| Compound | Space group | Case | Method | Remark | Surface energy [J/m²] | measured |
|---|---|---|---|---|---|---|
| Pb2CdS3 | Immm | (001) surface, 12.1 Å film | hybrid DFT (HSE06) | doubtful: it includes the strain energy of another functional's geometry | 0.27 | - |
| K2N2F | C2/m | (010) facet, 7.6 Å film | rMS-RPBEl | doubtful: it includes the strain energy of another functional's geometry | 0.15 | - |
| Zn6Cu6Mg | P6/mmm | (10-11) facet, 11.4 Å film | DFT (PBEsol) | - | 1.45 | - |
| Al3Rh2Mn | P4/mmm | (101) facet, 11.2 Å film | BLYP | doubtful: it includes the strain energy of another functional's geometry | 1.69 | - |
| ordered Mg0.2Cd0.8O | I4/mmm | (110) facet, 4.6 Å film | DFT (r2SCAN) | - | 0.74 | - |
| TlLi2AsS4 | I-42m | (100) facet, 9.9 Å film | PET-MAD-S 1.6 (machine-learned potential) | - | 0.27 | - |
| TlKO2 | R-3m | (11-20) facet, 6.9 Å film | SevenNet-0 (machine-learned potential) | - | 0.51 | - |
| AlCuRh2 | Fm-3m | (110) facet, 4.2 Å film | hybrid DFT (HSE06) | doubtful: it includes the strain energy of another functional's geometry | 2.07 | - |
| L12 Rh3Ta | Pm-3m | (111) facet, 8.9 Å film | PET-OMAD-S (machine-learned potential) | - | 2.33 | - |
| Zn2CuY3Mg3 | P-62m | (10-10) facet, 19.2 Å film | AM05 | doubtful: it includes the strain energy of another functional's geometry | 1.50 | - |
| ZrY2Sb3 | I4/mmm | (001) facet, 9.0 Å film | DFT (PBEsol) | - | 0.64 | - |
| Ba8La | I4/mmm | (100) surface, 6.3 Å film | hybrid DFT (HSE06) | doubtful: it includes the strain energy of another functional's geometry | 0.37 | - |
| Ag2Cr2SbS6 | C2/m | (010) facet, 10.7 Å film | SevenNet-l3i5 (machine-learned potential) | - | 0.34 | - |
| Zn3Cd2S4Se | Imm2 | (100) facet, 5.9 Å film | DFT (r2SCAN) | - | 0.50 | - |
| Fe6V7 | R-3m | (10-11) facet, 4.0 Å film | PET-OMat-S (machine-learned potential) | - | 2.82 | - |
| Sc3ZnGa3Ge2 | P-62m | (10-10) surface, 17.6 Å film | DFT (LDA) | doubtful: it includes the strain energy of another functional's geometry | 1.23 | - |
| PdNaKS2 | Cmc21 | (010) facet, 16.5 Å film | hybrid DFT (HSE06) | - | 0.51 | - |
| Al3V2 | P4132 | (110) facet, 9.4 Å film | DFT (r2SCAN) | - | 2.03 | - |
| Al4ZnNi | I41/amd | (110) facet, 4.1 Å film | BEEF-vdW | doubtful: it includes the strain energy of another functional's geometry | 1.24 | - |
| Nb2Zr3N5 | C2/m | (100) facet, 4.6 Å film | DFT (PBEsol) | - | 2.81 | - |
| HfSc2Ge2 | P4/mbm | (100) facet, 10.7 Å film | PET-OMAD-S (machine-learned potential) | - | 1.83 | - |
| In2SbSe | P4/mmm | (110) facet, 8.9 Å film | hybrid DFT (HSE06) | doubtful: it includes the strain energy of another functional's geometry | 0.26 | - |
| In2MgSr3 | P4/mmm | (110) facet, 11.5 Å film | hybrid DFT (HSE06) | doubtful: it includes the strain energy of another functional's geometry | 0.52 | - |
| CdBeSSe | P3m1 | (11-20) facet, 5.7 Å film | hybrid DFT (HSE06) | - | 0.09 | - |
| zinc-blende InP | F-43m | (110) facet, 10.4 Å film | r2SCAN+SOC | doubtful: it includes the strain energy of another functional's geometry | 0.73 | surface energy = 0.86 J/m² (single crystal, (110) face, indentation bend fracture) |
| ordered ZrIn0.5Al0.5 | P4/mmm | (110) facet, 8.6 Å film | hybrid DFT (HSE06) | doubtful: it includes the strain energy of another functional's geometry | 1.50 | - |
| MnSc3C3 | Cmcm | (001) facet, 4.7 Å film | DFT (r2SCAN) | - | 1.50 | - |
| Co2SrGeN | Cmcm | (100) facet, 5.8 Å film | DFT (PBEsol) | - | 1.62 | - |
| monoclinic BiBa2SbO6 | - | (010) facet, 6.0 Å film | DFT (PBEsol) | - | 0.73 | - |
| CeO | Fm-3m | (001) facet, 12.3 Å film | hybrid DFT (HSE06) | doubtful: it includes the strain energy of another functional's geometry | 1.15 | - |
| Sc6Se5S | C2/m | (010) surface, 17.1 Å film | DFT (LDA) | doubtful: it includes the strain energy of another functional's geometry | 1.01 | - |
| LaSeO3F | P21/m | (010) facet, 14.7 Å film | HSE12s | doubtful: it includes the strain energy of another functional's geometry | 0.38 | - |